At the AM05 level, PdCd3 (space group P63/mmc) shows a density of states within about 0.4 eV of the Fermi level of 0.364 states/eV per atom.